crystal	symmetry	system	functional	remark	result
CoAuAg2	Pmm2, #25	(100)-layered antiferromagnetic order	LDA	-	density of states within about 0.4 eV of the Fermi energy 1.077 states/eV per atom; highest spin magnetic moment among all atomic sites 1.600 μ_B
CrTiCN	Cm, #8	+1.2% isotropic strain within the (001) plane	PBEsol	-	density of states within about 0.4 eV of the Fermi energy 0.381 states/eV per atom; highest spin magnetic moment among all atomic sites 1.554 μ_B; total energy per atom referenced to zero strain 4.641 meV per atom; mean in-plane stress (negative in compression) 7.019 GPa
Ta3AlC2 MAX phase	-	+2.4% isotropic strain within the (0001) plane	LAK	-	density of states within about 0.4 eV of the Fermi energy 0.224 states/eV per atom
In2Al4PAs5	P3m1, #156	-	PBEsol	-	density of states within about 0.4 eV of the Fermi energy 0.302 states/eV per atom
ordered Ta0.5Nb0.5TiSi4	Amm2, #38	-	PBEsol	-	density of states within about 0.4 eV of the Fermi energy 0.407 states/eV per atom
WSiC2	Pm, #6	-	LDA	-	density of states within about 0.4 eV of the Fermi energy 0.343 states/eV per atom
Suzuki-type Li6CoCl8	-	-	r²SCAN	doubtful	density of states within about 0.4 eV of the Fermi energy 0.256 states/eV per atom; electron spin polarization in an energy window around EF -99.88 %
Mo5B2Si	I4/mcm, #140	-	AM05	-	density of states within about 0.4 eV of the Fermi energy 0.615 states/eV per atom
parkerite-type Pd3Bi2Se2	-	+3% isotropic strain within the (010) plane	AM05	-	density of states within about 0.4 eV of the Fermi energy 0.328 states/eV per atom
Nb3TiSe8	C2/m, #12	-	rSCAN	-	density of states within about 0.4 eV of the Fermi energy 0.611 states/eV per atom
Nb4AlC3 MAX phase	-	+1.5% uniaxial deformation along [1-100], cell otherwise fixed	r²SCAN	-	density of states within about 0.4 eV of the Fermi energy 0.280 states/eV per atom
Sc2Bi2AsCl	P3m1	-	PBE+D3(BJ)	-	density of states within about 0.4 eV of the Fermi energy 0.715 states/eV per atom
Ti6CN5	C2/m, #12	+2.25% isotropic strain within the (100) plane	PBE	-	density of states within about 0.4 eV of the Fermi energy 0.387 states/eV per atom; total energy per atom referenced to zero strain 16.25 meV per atom; mean in-plane stress (negative in compression) 11.71 GPa
VO2(B)	C2/m	+6.75% shear strain between [010] and [100]	PBE	-	density of states within about 0.4 eV of the Fermi energy 0.421 states/eV per atom; electron spin polarization in an energy window around EF 92.75 %; highest spin magnetic moment among all atomic sites 1.175 μ_B; total energy per atom referenced to zero strain 9.082 meV per atom; tangential stress 3.774 GPa
Co2Ni3Si10	I4/mmm, #139	-	optB88-vdW	-	density of states within about 0.4 eV of the Fermi energy 0.215 states/eV per atom
Pt5CoAl6	Cmmm, #65	-	r²SCAN	doubtful: it relaxed to a cell whose proportions differ from the given one's by over 8%	density of states within about 0.4 eV of the Fermi energy 0.291 states/eV per atom; electron spin polarization in an energy window around EF -9.31 %; highest spin magnetic moment among all atomic sites 1.597 μ_B
HfVTi2O8	Cmm2, #35	+1% biaxial (100) strain at constant perpendicular cell length	optB86b-vdW	doubtful: the average over energy may be far from the value at the Fermi level itself, and can even change the other way	density of states within about 0.4 eV of the Fermi energy 0.279 states/eV per atom
BaSr2Ru3O9	P4/mmm, #123	-	PBEsol	-	density of states within about 0.4 eV of the Fermi energy 0.565 states/eV per atom; electron spin polarization in an energy window around EF -1.66 %; highest spin magnetic moment among all atomic sites 1.049 μ_B
Mo2Ga5	P4/mbm, #127	+5.4% shear deformation between [100] and [001]	PBEsol	-	density of states within about 0.4 eV of the Fermi energy 0.467 states/eV per atom; total energy per atom referenced to zero strain 6.188 meV per atom; tangential stress 2.449 GPa
ordered Ta1.5Nb0.5S5	P4mm, #99	under 4 GPa pressure	PBEsol	-	density of states within about 0.4 eV of the Fermi energy 0.417 states/eV per atom
Ta4NiAl11	C222, #21	-	LDA	-	density of states within about 0.4 eV of the Fermi energy 0.380 states/eV per atom
Mo2VReS8	Pmm2, #25	+2% isotropic strain within the (010) plane	PBE+D3(BJ)	-	density of states within about 0.4 eV of the Fermi energy 0.404 states/eV per atom; total energy per atom referenced to zero strain 8.853 meV per atom; mean in-plane stress (negative in compression) 4.374 GPa
Zr5CuPb3	P63/mcm, #193	under 1 GPa pressure	r²SCAN+SOC	-	density of states within about 0.4 eV of the Fermi energy 0.728 states/eV per atom
ordered Hf1.5Ti0.5NbN3	P-3m1, #164	-	PBEsol	-	density of states within about 0.4 eV of the Fermi energy 0.363 states/eV per atom